Simulation summary

With LDA, we obtain for the B27 titanium monosilicide(001) surface (9.8 Å film) an electronic DOS in a window of about ±0.2 eV centered on the Fermi energy of 0.830 states/eV per atom. Calculations on the Si$_{2}$CGe(11-20) surface (space group P3m1, trigonal) (5.2 Å film) with PBE yield an electronic DOS in a window of about ±0.2 eV centered on the Fermi energy of 0.459 states/eV per atom. With PBEsol, we obtain for the (100) surface of WRuO4 (space group Cmmm) (13.5 Å film) an electronic DOS in a window of about ±0.2 eV centered on the Fermi energy of 0.570 states/eV per atom. With PBEsol, we obtain for the Ni$_{3}$Fe(100) surface (space group I4/mmm, tetragonal) (5.2 Å film) an electronic DOS in a window of about ±0.2 eV centered on the Fermi energy of 1.165 states/eV per atom, a degree of spin polarisation around E$_{F}$ of -72.11 % and a largest single-site spin moment (m$_{max}$) of 2.974 Bohr magnetons. Calculations on the AuTl$_{2}$(101) surface (space group I4/mcm, tetragonal) (4.4 Å film) with PBE yield an electronic DOS in a window of about ±0.2 eV centered on the Fermi energy of 0.475 states/eV per atom. With r²SCAN, we obtain for the CsSeO$_{4}$(001) surface (space group I4$_{1}$/amd, tetragonal) (10.9 Å film) an electronic DOS in a window of about ±0.2 eV centered on the Fermi energy of 1.399 states/eV per atom. With vdW-DF2, we obtain for the (10-10) surface of RhCo (space group P63/mmc) (6.8 Å film) an electronic DOS in a window of about ±0.2 eV centered on the Fermi energy of 1.538 states/eV per atom, a degree of spin polarisation around E$_{F}$ of -32.70 % and a largest single-site spin moment (m$_{max}$) of 1.897 Bohr magnetons. With PBE, we obtain for the Hf$_{2}$Zr$_{2}$N$_{3}$(11-20) surface (space group R3m, rhombohedral) (6.4 Å film) an electronic DOS in a window of about ±0.2 eV centered on the Fermi energy of 0.651 states/eV per atom. With PBEsol, we obtain for the (10-10) surface of MoC (space group P63/mmc) (10.0 Å film) an electronic DOS in a window of about ±0.2 eV centered on the Fermi energy of 0.395 states/eV per atom. With rVV10, we obtain for the TiMoSi$_{4}$(110) surface (space group F222, orthorhombic) (8.2 Å film) an electronic DOS in a window of about ±0.2 eV centered on the Fermi energy of 0.539 states/eV per atom. Calculations on SnGe$_{2}$ (space group C2/m, monoclinic) with PBEsol yield an electronic DOS in a window of about ±0.2 eV centered on the Fermi energy of 0.049 states/eV per atom. Calculations on Ni$_{2}$ZnCu (space group Fm-3m, cubic) with WC (remark: doubtful) yield an electronic DOS in a window of about ±0.2 eV centered on the Fermi energy of 0.280 states/eV per atom. Calculations on MgMnMo2N4 (space group P-3m1) with PBEsol yield an electronic DOS in a window of about ±0.2 eV centered on the Fermi energy of 0.304 states/eV per atom, a degree of spin polarisation around E$_{F}$ of -4.98 % and a largest single-site spin moment (m$_{max}$) of 1.729 Bohr magnetons. With PBE, we obtain for TiMoN$_{2}$ (space group P-6m2, hexagonal) an electronic DOS in a window of about ±0.2 eV centered on the Fermi energy of 0.340 states/eV per atom, an average Fermi velocity of 2.038 10⁵ m/s, an isotropic shear modulus μ (Hill approximation) of 212.1 GPa, a polycrystalline Young's modulus (Hill) of 517.6 GPa, a C$_{11}$ of 577.4 GPa and a C$_{12}$ of 188.1 GPa. Calculations on the Fe$_{3}$CoPtNi(010) surface (space group Amm2, orthorhombic) (7.4 Å film) with PBE yield an electronic DOS in a window of about ±0.2 eV centered on the Fermi energy of 1.079 states/eV per atom, a degree of spin polarisation around E$_{F}$ of -67.04 % and a largest single-site spin moment (m$_{max}$) of 3.011 Bohr magnetons. Calculations on the NiAs-type manganese monoantimonide(10-10) surface (7.1 Å film) with PBEsol yield an electronic DOS in a window of about ±0.2 eV centered on the Fermi energy of 0.602 states/eV per atom, a degree of spin polarisation around E$_{F}$ of 7.46 % and a largest single-site spin moment (m$_{max}$) of 3.375 Bohr magnetons. With PBEsol, we obtain for a (100) slab of CCOC (Ca$_{2}$CuO$_{2}$Cl$_{2}$) (space group I4/mmm, tetragonal) (5.7 Å film) an electronic DOS in a window of about ±0.2 eV centered on the Fermi energy of 0.267 states/eV per atom. Calculations on bcc indium metal with WC yield an electronic DOS in a window of about ±0.2 eV centered on the Fermi energy of 0.476 states/eV per atom and an average Fermi velocity of 14.41 10⁵ m/s. With r²SCAN, we obtain for the NbWCr$_{2}$N$_{2}$(100) surface (space group P4/nmm, tetragonal) (6.0 Å film) (remark: doubtful) an electronic DOS in a window of about ±0.2 eV centered on the Fermi energy of 0.595 states/eV per atom. With vdW-DF-cx, we obtain for rutile chromium(IV) oxide an electronic DOS in a window of about ±0.2 eV centered on the Fermi energy of 0.234 states/eV per atom, a degree of spin polarisation around E$_{F}$ of 100 % and a largest single-site spin moment (m$_{max}$) of 2.053 Bohr magnetons. Calculations on a (110) slab of copper (Cu) (7.5 Å film) with PBEsol (remark: doubtful) yield an electronic DOS in a window of about ±0.2 eV centered on the Fermi energy of 0.332 states/eV per atom. With PBEsol, we obtain for α-zirconium an electronic DOS in a window of about ±0.2 eV centered on the Fermi energy of 1.038 states/eV per atom and an average Fermi velocity of 3.249 10⁵ m/s. Calculations on WPtNi (space group Imm2) with PBE yield an electronic DOS in a window of about ±0.2 eV centered on the Fermi energy of 0.582 states/eV per atom and an average Fermi velocity of 4.584 10⁵ m/s. Calculations on the (001) surface of RuPt4 (space group Immm) (13.8 Å film) with PBE yield an electronic DOS in a window of about ±0.2 eV centered on the Fermi energy of 1.114 states/eV per atom. With PBE, we obtain for CsYAg$_{8}$ (space group C2/m, monoclinic) (remark: doubtful) an electronic DOS in a window of about ±0.2 eV centered on the Fermi energy of 0.375 states/eV per atom. With PBE, we obtain for O3-NaTiO$_{2}$ (space group R-3m, rhombohedral) an electronic DOS in a window of about ±0.2 eV centered on the Fermi energy of 0.534 states/eV per atom and an average Fermi velocity of 2.905 10⁵ m/s. Calculations on the (100) surface of Ti2GeSi3 (space group C2) (6.3 Å film) with PBE yield an electronic DOS in a window of about ±0.2 eV centered on the Fermi energy of 0.642 states/eV per atom. Calculations on the (010) surface of Ta3CN2 (space group Amm2) (9.2 Å film) with PBEsol yield an electronic DOS in a window of about ±0.2 eV centered on the Fermi energy of 0.487 states/eV per atom. With LDA, we obtain for the (110) surface of NbCo2Al (space group P4/mmm) (5.9 Å film) an electronic DOS in a window of about ±0.2 eV centered on the Fermi energy of 0.830 states/eV per atom. Calculations on the TiMo(010) surface (space group Cmmm, orthorhombic) (11.6 Å film) with PBEsol yield an electronic DOS in a window of about ±0.2 eV centered on the Fermi energy of 1.210 states/eV per atom. With PBEsol, we obtain for the (010) surface of C54 TiGe2 (space group Fddd) (4.3 Å film) an electronic DOS in a window of about ±0.2 eV centered on the Fermi energy of 0.732 states/eV per atom. With PBEsol, we obtain for the L10 TiGa(110) surface (9.8 Å film) an electronic DOS in a window of about ±0.2 eV centered on the Fermi energy of 0.824 states/eV per atom.